DFT results

1. BaPb₂O₃ in C2/c, #15, at 2 GPa: HSE computed E_g^dir 2.777 eV, median photon energy hν for optical transitions 6.213 eV